Simulation summary

orthorhombic Rh3GeBi2 [Cmc2_1] was studied in r2SCAN, where its electronic density of states near the Fermi level (within about 0.4 eV) equals 0.506 states/eV per atom.